Simulation summary

Calculations on a nanosheet of In3GaSe4 (indium gallium selenide) (Pm) (1L nanosheet) with rev-vdW-DF2 yield a ΔEf of -0.44 eV atom⁻¹.
With PET-MAD-S 1.6 (machine-learned potential), we obtain for In3Al2P4As (Imm2) a ΔEf of -0.49 eV atom⁻¹.
Calculations on Fe2SN3 (Pm) with r2SCAN meta-GGA (remark: doubtful: the cell isn't fully relaxed) yield a ΔEf of 0.19 eV atom⁻¹.
Calculations on LaRhNiSi2 (lanthanum rhodium nickel silicide) (I-4m2) with DFT-LDA (remark: doubtful: it includes the strain energy of another functional's geometry) yield a ΔEf of -0.90 eV atom⁻¹.
Calculations on Ga5Al2N7 (gallium aluminum nitride) (Imm2) with DFT-LDA (remark: doubtful: it includes the strain energy of another functional's geometry) yield a ΔEf of -1.07 eV atom⁻¹.
With vdW-DF-C09, we obtain for the Au-Ag-Sn compound Au6Ag5Sn (C2/m) (remark: doubtful: it includes the strain energy of another functional's geometry) a ΔEf of -0.04 eV atom⁻¹.
With MS0, we obtain for Sb6STe8 (Cm) (remark: doubtful: it includes the strain energy of another functional's geometry) a ΔEf of -0.10 eV atom⁻¹.
Calculations on Ni2AuInSb (nickel gold indium antimonide) (P3m1) with DFT-LDA (remark: doubtful: it includes the strain energy of another functional's geometry) yield a ΔEf of -0.11 eV atom⁻¹.
Calculations on the Ta-Mo-Ir compound Ta5MoIr6 (Pm) with r2SCAN meta-GGA yield a ΔEf of -0.60 eV atom⁻¹.
Calculations on Y3PdZn3Si2 (yttrium palladium zinc silicide) (P-62m) with HSE06 hybrid DFT (remark: doubtful: it includes the strain energy of another functional's geometry) yield a ΔEf of -0.81 eV atom⁻¹.
With r2SCAN meta-GGA, we obtain for Cs2AgAuCl5F (Fmm2) a ΔEf of -1.42 eV atom⁻¹.
Calculations on CsKLi2TiSe4 (P2) with MACE-MPA-0 (machine-learned potential) yield a ΔEf of -1.29 eV atom⁻¹.
With DFT-LDA, we obtain for TiSiGe (P2/c) (remark: doubtful: it includes the strain energy of another functional's geometry) a ΔEf of -0.57 eV atom⁻¹.
With MS0, we obtain for the Ta-W-Mo compound Ta2WMo2 (Fmm2) (remark: doubtful: it includes the strain energy of another functional's geometry) a ΔEf of -0.09 eV atom⁻¹.
With OFR2, we obtain for LiInSe2 (lithium selenoindate) (R-3m) (remark: doubtful: it includes the strain energy of another functional's geometry) a ΔEf of -0.90 eV atom⁻¹.
With MS1, we obtain for Zr6ON3 (R3) (remark: doubtful: it includes the strain energy of another functional's geometry) a ΔEf of -1.66 eV atom⁻¹.
With HSE06 hybrid DFT, we obtain for Sr3Sn2GeF18 (R32) a ΔEf of -3.19 eV atom⁻¹.
Calculations on a nanosheet of WMoS2Se2 (C2/m) (1L nanosheet) with r2SCAN meta-GGA (remark: doubtful: it includes the strain energy of another functional's geometry) yield a ΔEf of -0.78 eV atom⁻¹.
With PET-OMat-S (machine-learned potential), we obtain for the Rh-Ga compound Rh3Ga (Pm-3m) a ΔEf of -0.26 eV atom⁻¹.
With DFT (PBEsol), we obtain for Rb2AuCuTe2 (rubidium gold copper telluride) (C2/m) a ΔEf of -0.56 eV atom⁻¹.
Calculations on Ti2Pt12ZnGa (I4/mmm) with SevenNet-l3i5 (machine-learned potential) yield a ΔEf of -0.68 eV atom⁻¹.
With rVV10, we obtain for a nanosheet of Mo2VSe6 (molybdenum vanadium selenide) (Cm) (1L nanosheet) a ΔEf of -0.50 eV atom⁻¹.
With r2SCAN meta-GGA, we obtain for CsVSe3 (cesium vanadium selenide) (C2221) a ΔEf of -1.03 eV atom⁻¹.
With r2SCAN+SOC, we obtain for IrPt2S6 (iridium platinum sulfide) (C2/m) (remark: doubtful: it includes the strain energy of another functional's geometry) a ΔEf of -0.43 eV atom⁻¹.